| Formula | System | Theory | Remark | Result |
|---|---|---|---|---|
| free-standing (-111) slab of monoclinic (P21/c) HfO2 with 5 cation layers | with 4 H2O taken up on each face per 44 Å² cell | r2SCAN+rVV10 | not checked against measurements; some molecules are loosely bound and turn easily; sensitive to the arrangement of H | absolute value of the vacuum-level discontinuity across the film 0.06 eV; ionization energy shift with respect to the bare film (referenced to the bulk band edge, average of both faces) -1.83 eV |
| slab model of the tetragonal ZrO2 (110) surface (P42/nmc, free-standing, 6 cation layers) | indexed on a 3.6 × 3.6 × 5.2 Å cell, with 1 HF taken up on each face per 26 Å² cell | LDA on r2SCAN+rVV10 geometries | not checked against measurements; it may have no barrier to the lower form; sensitive to the arrangement of H; only metastable | absolute value of the vacuum-level discontinuity across the film 0.01 eV |
| free-standing (100) slab of monoclinic (P21/c) Hf0.5Zr0.5O2 with 6 cation layers | Hf and Zr in alternate planes, with 1 × (O replaced by NH) on each face per 27 Å² cell | r2SCAN on r2SCAN+rVV10 geometries | not checked against measurements; sensitive to the arrangement of H | absolute value of the vacuum-level discontinuity across the film 0.02 eV |